First-principles data

Formula; Symmetry; Method; Result
monoclinic BaAu₄As₂; No. 12; r²SCAN+rVV10; "electron occupation of the 4p subshell per arsenic atom 3.9; E_F-referenced center of mass of the occupied As 4p partial DOS -3.37 eV"
NaNbTe2; P63/mmc; r²SCAN+rVV10; "electron occupation of the 4d subshell per niobium atom 4.4; Nb 4d-band center vs. VBM (occupied states) -2.38 eV; electron occupation of the 5s subshell per tellurium atom 1.7; Te 5s-band center vs. VBM (occupied states) -11.86 eV; electron occupation of the 5p subshell per tellurium atom 4.5; Te 5p-band center vs. VBM (occupied states) -3.51 eV"
trigonal Zr₂AuZn₆; No. 164; DFT (r2SCAN); "electron occupation of the 4d subshell per zirconium atom 3.6; E_F-referenced center of mass of the occupied Zr 4d partial DOS -1.69 eV; electron occupation of the 5d subshell per gold atom 9.7; E_F-referenced center of mass of the occupied Au 5d partial DOS -5.32 eV; electron occupation of the 3d subshell per zinc atom 10; E_F-referenced center of mass of the occupied Zn 3d partial DOS -7.58 eV"
orthorhombic CaEuRh₂In₄; No. 38; DFT (r2SCAN); "electron occupation of the 5s subshell per indium atom 1.1; E_F-referenced center of mass of the occupied In 5s partial DOS -5.85 eV; electron occupation of the 5p subshell per indium atom 2.1; E_F-referenced center of mass of the occupied In 5p partial DOS -2.71 eV"